Computed values

Formula & Case & Theory & Remark & Result \\
\hline
clean cubic TaN(100) in a distorted geometry & surface Ta atom (bonded to 5 N, and to S of the adsorbate; 0.6 Å below the adsorbate-free surface's top heavy atom) beside reacted SF6 (split into F2S (on Ta) and 4 × F (on Ta)), coverage 0.65 per nm² & PBEsol ΔSCF on r2SCAN+rVV10 geometries & its lab check passed, but had no case like this; the thin slab distorts; the surface is metastable, as it has a lower form; the slab is probably too thin, so it may be 0.4 eV off; its calibration, in a metal, may not carry over; other products may be lower & binding energy E$_{b}$ of the tantalum 4f7/2 level with respect to the Fermi energy after calibration to one experimental line 23.52 eV \\
OH-terminated amorphous SiO$_{2}$ (4.1 OH nm⁻²) & Ta atom (in C10H31N5Ta; bonded to 5 N, and to O of the surface) of reacted Ta(NMe2)5 (turned into C10H31N5Ta (with H from the slab, on O)), coverage 0.69 per nm² & PBEsol ΔSCF on r2SCAN+rVV10 geometries & its lab check passed, but had no case like this; one small patch, and a learned potential made the glass; the surface is metastable, as it has a lower form; its calibration, in a metal, may not carry over; other products may be lower; less sure for a transition metal in a compound & Ta 4f7/2 core ionization energy (relative to the vacuum level of the surface with no adsorbate, calibrated using one experimental peak) 29.42 eV \\
hydroxylated monoclinic HfO2(-111), with 2.3 terminal OH and 2.3 bridging OH per nm² & Ta atom (bonded to 5 Cl, and to O of the surface) of intact adsorbed TaCl5, coverage 0.76 per nm² & PBEsol ΔSCF on r2SCAN+rVV10 geometries & its lab check passed, but had no case like this; its calibration, in a metal, may not carry over; a bond of the surface opens; less sure, as electrons probably drifted into a level that the hole pulls down; less sure for a transition metal in a compound & Ta 4f7/2 core ionization energy (relative to the vacuum level of the surface with no adsorbate, calibrated using one experimental peak) 31.29 eV \\
bare Ta(110) & surface Ta atom (bonded to 10 Ta, and to O of the adsorbate; level with the adsorbate-free surface's top heavy atom; one of 2 alike) beside reacted EtOH (split into C2H5O (on Ta) and H (on Ta)), coverage 0.81 per nm² & PBEsol ΔSCF on r2SCAN+rVV10 geometries & other products may be lower & binding energy E$_{b}$ of the tantalum 4f7/2 level with respect to the Fermi energy after calibration to one experimental line 22.03 eV; Ta 4f7/2 CLS relative to the substrate component 0.46 eV \\
bare Ru(0001) & Ta atom (bonded to 5 Cl, and to 3 Ru of the surface) of intact adsorbed TaCl5, coverage 0.99 per nm² & r2SCAN ΔSCF on r2SCAN+rVV10 geometries & its lab check passed, but had no case like this; its calibration, in a metal, may not carry over; less sure for a transition metal in a compound & binding energy E$_{b}$ of the tantalum 4f7/2 level with respect to the Fermi energy after calibration to one experimental line 24.08 eV \\
clean Si(100)-p(2×2) with buckled dimers & Ta atom (bonded to 5 Cl, and to Si of the surface) of intact adsorbed TaCl5, coverage 0.85 per nm² & PBEsol ΔSCF on r2SCAN+rVV10 geometries & its lab check passed, but had no case like this; partly dissociated, with a bond stretched by over 18%; its calibration, in a metal, may not carry over; at best metastable, as a reacted form is lower; less sure, as electrons probably drifted into a level that the hole pulls down; less sure for a transition metal in a compound & Ta 4f7/2 core ionization energy (relative to the vacuum level of the surface with no adsorbate, calibrated using one experimental peak) 30.17 eV \\